{"formula": "SnGeS4", "case": "sheet", "xc": "PBE", "mean distance to the nearest neighbour [Å]": 2.474, "height between the outermost atoms [Å]": 2.908, "lattice constant a [Å]": 3.571, "lattice constant b [Å]": 6.200, "mean distance from the S site to its 3 nearest neighbours [Å]": 2.516}
{"formula": "BeGeS3", "sg": "R3m", "case": "-2.4% biaxial strain in the (0001) plane, other dimensions held", "xc": "PBE+D3(BJ)", "mean distance to the nearest neighbour [Å]": 2.205, "shortest distance from S to its first shell of neighbours [Å]": 1.929, "longest distance from S to its first shell of neighbours [Å]": 2.390}
{"formula": "TaZrN", "sg": "P4/nmm, no. 129", "case": "cell parameters taken from TaMoN", "xc": "PBEsol", "mean distance to the nearest neighbour [Å]": 2.101, "mean distance from the Zr site to its first shell of neighbours [Å]": 2.151}
{"formula": "BaCuGaH6", "sg": "F-43m, no. 216", "case": "cell parameters taken from BaCuAlH6", "xc": "PBEsol", "mean distance to the nearest neighbour [Å]": 1.914}
{"formula": "SrCaTi2O6", "sg": "I-42m, no. 121", "case": "+3% [100]/[001] shear strain", "xc": "PBEsol", "mean distance to the nearest neighbour [Å]": 2.019, "shortest distance from Ca to its first shell of neighbours [Å]": 2.430, "longest distance from Ca to its first shell of neighbours [Å]": 2.971}
{"formula": "KLaTi2O6", "sg": "Amm2, no. 38", "case": "+2% [100] uniaxial strain, lateral dimensions fixed", "xc": "PBEsol", "mean distance to the nearest neighbour [Å]": 2.092, "shortest distance from K to its first shell of neighbours [Å]": 2.736, "longest distance from K to its first shell of neighbours [Å]": 2.921}
{"formula": "Ti4CN3", "sg": "Cmmm, no. 65", "case": "(010)-plane biaxial strain: +1.6%, cell clamped out of plane", "xc": "PBEsol", "mean distance to the nearest neighbour [Å]": 2.112, "shortest distance from C to its first shell of neighbours [Å]": 2.102, "longest distance from C to its first shell of neighbours [Å]": 2.136}
{"formula": "CdZnSi2O6", "sg": "R3, no. 146", "case": "+3% [1-100] uniaxial strain, lateral dimensions fixed", "xc": "PBEsol", "mean distance to the nearest neighbour [Å]": 1.849, "shortest distance from Cd to its first shell of neighbours [Å]": 2.164, "longest distance from Cd to its first shell of neighbours [Å]": 2.463}
{"formula": "VTe2", "case": "free-standing 2D crystal", "xc": "PBEsol", "mean distance to the nearest neighbour [Å]": 2.681, "height between the outermost atoms [Å]": 3.498, "lattice constant a [Å]": 3.520, "mean distance from the V site to its 6 nearest neighbours [Å]": 2.681}
{"formula": "Ni2ZrGeN4", "sg": "Cm, no. 8", "case": "cell parameters taken from Pb2ZrGeN4", "xc": "PBEsol", "mean distance to the nearest neighbour [Å]": 1.871, "mean distance from the Ni site to its 3 nearest neighbours [Å]": 1.895}
{"formula": "Ni3AgN", "sg": "P4/mmm, no. 123", "case": "cell parameters taken from Mn3AgN", "xc": "PBEsol", "mean distance to the nearest neighbour [Å]": 2.084, "mean distance from the Ni site to its 2 nearest neighbours [Å]": 1.935}
{"formula": "Pd6GeSi2", "sg": "P-6, no. 174", "case": "-2.25% [0001] uniaxial strain, lateral dimensions fixed", "xc": "PBE", "mean distance to the nearest neighbour [Å]": 2.487, "shortest distance from Pd to its first shell of neighbours [Å]": 2.435, "longest distance from Pd to its first shell of neighbours [Å]": 2.922}
{"formula": "TiTaNbN3", "sg": "Imm2, no. 44", "case": "+2.4% [010]/[100] shear strain", "xc": "PBEsol", "mean distance to the nearest neighbour [Å]": 2.134, "shortest distance from Ti to its first shell of neighbours [Å]": 2.085, "longest distance from Ti to its first shell of neighbours [Å]": 2.164}
{"formula": "InGa2AlP4", "sg": "Pm, no. 6", "case": "cell parameters taken from InGa2AlAs4", "xc": "PBE", "mean distance to the nearest neighbour [Å]": 2.501, "mean distance from the P site to its 4 nearest neighbours [Å]": 2.537}
{"formula": "NbSeTe", "case": "free-standing 2D crystal, -2% equibiaxial in-plane strain", "xc": "PBEsol", "mean distance to the nearest neighbour [Å]": 2.629, "height between the outermost atoms [Å]": 3.944, "shortest distance from Nb to its first shell of neighbours [Å]": 2.556, "longest distance from Nb to its first shell of neighbours [Å]": 2.804}
{"formula": "HfSnO4", "sg": "P2_1/c, no. 14", "case": "+3% [001] uniaxial strain, lateral dimensions fixed", "xc": "PBEsol", "mean distance to the nearest neighbour [Å]": 2.085, "shortest distance from Hf to its first shell of neighbours [Å]": 2.088, "longest distance from Hf to its first shell of neighbours [Å]": 2.101}